First-principles data

CoCu11 in C2/m was studied in PBEsol+DMFT, where its largest persistent d-electron local moment in the paramagnet equals 1.211 μ_B, its maximum equal-time d-shell moment equals 1.675 μ_B and its quasiparticle mass enhancement 1/Z equals 2.522. F9GaSc2 in P-3m1 (ε = -3.6% along [0001], all other strain components zero) was studied in GLLB-SC, where its effective mass of electrons equals 0.98 m0. C3H6N8 in P-1 (ε_biax = +2% in the (001) plane) was studied in rVV10 (remark: doubtful), where its directionally averaged hole effective mass (harmonic mean) equals 3.021 m0. Ir8Nb in I4/mmm was studied in SevenNet-0 (machine-learned potential), where its elastic tensor component C44 equals 71.71 GPa, its Hill-averaged Poisson ratio equals 0.407, its aggregate compressional wave velocity VP equals 4.490 km/s, its transverse wave speed cT in a polycrystalline solid equals 1.776 km/s and its elastic Debye temperature θD equals 243.7 K. Within mBJ, AgC2Rb in P4_2/mmc is found to have an effective mass of electrons of 0.51 m0. Ru7Co in Fm-3m (-1.6% biaxial strain in the (001) plane) was studied in GGA-PBEsol, where its average volume per atom equals 12.8 Å3/atom. Within rev-vdW-DF2, S2Te4V3 in P3m1 (fixed Nb3S2Te4 cell) is found to have a mean NN distance of 2.620 Å and a mean bond length between the V site and its 6 nearest neighbours of 2.621 Å. F6KRb2Ru in Fm-3m was studied in WC (remark: doubtful: the average over energy may be far from the value at the Fermi level itself, and can even change the other way), where its electronic density of states near the Fermi level (within about 0.2 eV) equals 0.811 states/eV per atom. F6Na2Te in P-31m (ordered, space group P-31m, 67% unlike pairs) was studied in GGA-PBEsol, where its median optical transition energy E_med equals 8.104 eV and its relative energy E_rel (reference: P312 ordering) equals -17.25 meV per atom. Ag2AlGaTe6Zn2 in P1 was studied in HSE, where its bulk modulus B equals 45 GPa. Mn3Co3Pt2Ni2 in P4mm was studied in GGA-PBEsol, where its electronic density of states near the Fermi level (within about 0.2 eV) equals 1.217 states/eV per atom, its degree of spin polarisation around EF equals 12.95 % and its maximum site-projected spin moment equals 2.839 μ_B. Within MACE-MPA-0 (machine-learned potential), Ca3GeSe4 in P4/mmm (fixed Ca3SnSe4 cell) is found to have a Voigt–Reuss–Hill shear modulus of 29.24 GPa, a VRH-averaged elastic modulus E of 71.17 GPa, an elastic tensor component C11 of 84.26 GPa, an elastic tensor component C12 of 31.27 GPa, an elastic tensor component C13 of 16.24 GPa and an elastic tensor component C33 of 82.77 GPa. Cu3P in Pm-3m was studied in TASK, where its directionally averaged hole effective mass (harmonic mean) equals 0.865 m0. CoPt6In in P4/mmm was studied in BEEF-vdW (remark: not the ground state), where its net magnetization equals 0.43 Bohr magnetons per atom. Within GGA-PBEsol, CaO8SrY2 in Cm is found to have a ΔEf of -2.46 eV atom⁻¹. Within mBJ, Na2NiO2 in Immm (-1.5% biaxial strain in the (100) plane, other dimensions held) (remark: doubtful) is found to have a directionally averaged hole effective mass (harmonic mean) of 4.243 m0. Sn2SeTe in Pmn21 (+2.4% uniaxial strain along [100], other dimensions held) was studied in LDA (remark: doubtful), where its effective mass of electrons equals 0.25 m0. LuBiAl2O6 in P4/mmm was studied in rev-vdW-DF2 (remark: doubtful: it includes the strain energy of another functional's geometry), where its ΔEf equals -2.80 eV atom⁻¹. H8NC3Cl in P21/c (+2.4% uniaxial strain along [010], other dimensions held) was studied in GGA-PBEsol (remark: without LO-TO splitting), where its highest optical phonon frequency at Γ equals 3001 1/cm. Mo3Se4Te2 in P3m1 was studied in rev-vdW-DF2, where its calculated minimum direct band gap equals 0.716 eV. Within r²SCAN, Mo3Se6TaTe2 in Cm (under uniaxial strain of -2% in the [100] direction) is found to have an electronic density of states near the Fermi level (within about 0.4 eV) of 0.337 states/eV per atom. AsIn6Sb5 in Pmm2 was studied in PET-OMat-S (machine-learned potential), where its Voigt–Reuss–Hill shear modulus equals 18.54 GPa, its VRH-averaged elastic modulus E equals 48.15 GPa, its Hill-averaged Poisson ratio equals 0.298, its Vickers hardness HV from an empirical formula equals 2.800 GPa, its aggregate compressional wave velocity VP equals 3.464 km/s and its transverse wave speed cT in a polycrystalline solid equals 1.857 km/s. Ni13Pd3 in P-6m2 (at p = 5 GPa) was studied in MEAM (force field), where its average volume per atom equals 11.5 Å3/atom. C8H7NO2 in P2_1 was studied in r²SCAN+D3(BJ) (remark: doubtful), where its effective mass of electrons equals 4.12 m0.